First-principles data

When Re substituting for Mo at the Σ9 (114)[1-10] symmetric tilt grain boundary in bcc Mo (one rhenium atom for every 0.21 nm² of grain boundary, elongated normal to it at 0 K with transverse dimensions constrained, 36-site bicrystal of least width 4.5 Å, boundaries separated by 14 Å, strain based on the clean bicrystal's length, positive values tensile) is calculated with DFT (PBEsol), the normal stress (at 14.25% strain) is 33.5 GPa.